DFT results

Q: What does PET-MAD-S 1.6 (machine-learned potential) give for Ag₂ZnHfTe₄ in No. 121 (remark: without LO-TO splitting)?
A: The highest zone-center phonon frequency is 180 cm-1.

Q: What does GFN1-xTB (tight binding) give for Al₂GaP₃ in No. 146 (remark: without LO-TO splitting)?
A: The highest zone-center phonon frequency is 380 cm-1.

Q: What does DFT-LDA give for Ga₂Se₂Te in No. 166 (biaxially strained by +1% in the (0001) plane) (remark: without LO-TO splitting)?
A: The highest zone-center phonon frequency is 223 cm-1.

Task: estimate the vdW-DF-cx result for YSi2 in P6/mmm (+3.6% shear strain between [0001] and [1-100]) (remark: without LO-TO splitting).
Answer: highest zone-center phonon frequency 416 cm-1

Task: estimate the DFT (PBEsol) result for Zr₂Nb₂Pd in No. 139 (remark: without LO-TO splitting).
Answer: highest zone-center phonon frequency 227 cm-1

Q: What does r2SCAN meta-GGA give for PbSe2 in P42/mnm (remark: without LO-TO splitting)?
A: The highest zone-center phonon frequency is 166 cm-1.

Task: estimate the DFT (PBEsol) result for Ti₂InZn in No. 123 (remark: without LO-TO splitting).
Answer: highest zone-center phonon frequency 246 cm-1

Q: What does PET-MAD-S 1.6 (machine-learned potential) give for Ta₂ZrSi₂C₅ in No. 156 (remark: without LO-TO splitting)?
A: The highest zone-center phonon frequency is 813 cm-1.

Task: estimate the r2SCAN meta-GGA result for NaMg₂AlS₄ in No. 121 (ε_biax = +2.4% in the (100) plane, all other strains zero) (remark: without LO-TO splitting).
Answer: highest zone-center phonon frequency 419 cm-1

Q: What does PET-OMat-S (machine-learned potential) give for β-HfMo₂O₈ (remark: without LO-TO splitting)?
A: The highest zone-center phonon frequency is 949 cm-1.

Task: estimate the DFT (PBEsol) result for ScIn₂N₃ in No. 44 (remark: without LO-TO splitting).
Answer: highest zone-center phonon frequency 581 cm-1

Task: estimate the r2SCAN meta-GGA result for Fr₂NbOF₅ in No. 107 (-1.5% strain applied along the [100] axis) (remark: without LO-TO splitting).
Answer: highest zone-center phonon frequency 889 cm-1

Task: estimate the HSE06 hybrid DFT result for CSi₃ in No. 187 (biaxially strained by +0.75% in the (0001) plane) (remark: without LO-TO splitting).
Answer: highest zone-center phonon frequency 792 cm-1

Task: estimate the PET-OMat-S+D3(BJ) (machine-learned potential) result for MgCdZn₃Se₅ in No. 160 (remark: without LO-TO splitting).
Answer: highest zone-center phonon frequency 325 cm-1

Task: estimate the rVV10 result for MnCuSe₂ in No. 115 (remark: without LO-TO splitting).
Answer: highest zone-center phonon frequency 249 cm-1

Task: estimate the MACE-MPA-0 (machine-learned potential) result for Sr₂Fe₂OS₂H₂ in No. 139 (remark: without LO-TO splitting).
Answer: highest zone-center phonon frequency 854 cm-1

Task: estimate the r2SCAN meta-GGA result for LaTlOSe₂ in No. 39 (remark: without LO-TO splitting).
Answer: highest zone-center phonon frequency 436 cm-1

Q: What does DFT (PBEsol) give for Sr2Lu2Cu2Se3S3 in Cm (+3% uniaxial strain along [010], other dimensions held) (remark: without LO-TO splitting)?
A: The highest zone-center phonon frequency is 284 cm-1.

Q: What does DFT (PBEsol) give for KInC₂O₆ in No. 148 (remark: without LO-TO splitting)?
A: The highest zone-center phonon frequency is 1397 cm-1.

Q: What does PBEsol+D3(BJ) give for Au₂ZnSnS₄ in No. 121 (remark: without LO-TO splitting)?
A: The highest zone-center phonon frequency is 345 cm-1.

Q: What does r2SCAN meta-GGA give for MgCu2SiTe3Se in Cm (remark: without LO-TO splitting)?
A: The highest zone-center phonon frequency is 368 cm-1.

Q: What does DFT (PBEsol) give for Mg₃HgS₄ in No. 215 (ε_biax = +3% in the (110) plane, all other strains zero) (remark: without LO-TO splitting)?
A: The highest zone-center phonon frequency is 310 cm-1.

Task: estimate the DFT (PBEsol) result for PdNiBi in No. 189 (remark: without LO-TO splitting).
Answer: highest zone-center phonon frequency 256 cm-1

Q: What does PET-MAD-S 1.6 (machine-learned potential) give for LaRu₂SiAs in No. 107 (remark: without LO-TO splitting)?
A: The highest zone-center phonon frequency is 328 cm-1.